Simulation summary

formula	symmetry	case	method	remark	isotropic ⁶⁹Ga hyperfine coupling a [MHz]	axial ⁶⁹Ga hyperfine coupling b (A∥ = a + 2b) [MHz]
hexagonal gallium(III) nitride	-	Fe-for-Ga substitution complexed with an O-for-N substitution (Fe_{Ga}–O_{N}), charge 0, spin 2, about Cs symmetry, nucleus: Ga with 4 N at 1.91 to 1.97 Å, 3.18 Å from the atom with the most spin, mean of 2 alike	r2SCAN on HSE06 geometries	the isotropic part lacks core polarization; in a test radical the isotropic part was over 25% off the all-electron value	6.07	0.66
beta-gallium(III) oxide	-	Fe-for-Ga substitution complexed with a Li-for-Ga substitution (Fe_{Ga}–Li_{Ga}), charge -1, spin 2, on the Ga site with 4 O at a mean 1.84 Å and the Ga site with 6 O at a mean 2.00 Å, about C1 symmetry, nucleus: Ga with 6 O at 1.93 to 2.07 Å, 3.03 Å from the atom with the most spin	DD-PBE0 on HSE06 geometries	the isotropic part lacks core polarization	14.3	1.36
α-germanium	-	Ga substitutional complexed with a S substitutional (Ga_{Ge}–S_{Ge}), at the measured lattice, charge 0, spin 1/2, about C3v symmetry, nucleus: Ga with 3 Ge at 2.43 Å and 1 S at 2.52 Å, part of the defect, 4.03 Å from the atom with the most spin	DFT-HSE06	the cell is far too small for this state; sensitive to the k-mesh; the isotropic part lacks core polarization	15.4	2.50
zinc blende gallium(III) arsenide	#216	N-for-As substitution complexed with a Se-for-As substitution (N_{As}–Se_{As}), charge 0, spin 1/2, about Cs symmetry, nucleus: Ga with 4 As at 2.45 to 2.47 Å, 7.61 Å from the atom with the most spin, mean of 2 alike	r2SCAN on HSE06 geometries	this charge is never the stable one; the cell is far too small for this state; rough, as it's sensitive to the k-mesh; the isotropic part lacks core polarization; in a test radical the isotropic part was over 25% off the all-electron value	153	2.28
zinc blende gallium(III) phosphide	#216	N-for-P substitution complexed with a Si-for-Ga substitution (N_{P}–Si_{Ga}), charge 0, spin 1/2, about Cs symmetry, nucleus: Ga with 4 P at 2.35 to 2.42 Å, 4.08 Å from the atom with the most spin	r2SCAN on HSE06 geometries	probably depends on the cell's size; rough, as it's sensitive to the k-mesh; the isotropic part lacks core polarization; in a test radical the isotropic part was over 25% off the all-electron value	76.3	2.72
HZO	#7	Ga-for-Hf substitution complexed with a Ta-for-Hf substitution (Ga_{Hf}–Ta_{Hf}), polar orthorhombic phase, Hf and Zr in alternate (001) planes, charge -1, spin 1/2, about C1 symmetry, nucleus: Ga with 6 O at 1.94 to 2.24 Å, part of the defect, 3.69 Å from the atom with the most spin	r2SCAN on HSE06 geometries	the isotropic part lacks core polarization; in a test radical the isotropic part was over 25% off the all-electron value	11.0	0.37
monoclinic zirconium dioxide	-	Ga-for-Zr substitution (Ga_{Zr}), charge 0, spin 1/2, about C1 symmetry, nucleus: Ga with 6 O at 1.91 to 2.16 Å, part of the defect, 2.16 Å from the atom with the most spin	PBEsol on HSE06 geometries	a lower, rearranged state exists; the isotropic part lacks core polarization	-48.8	-0.79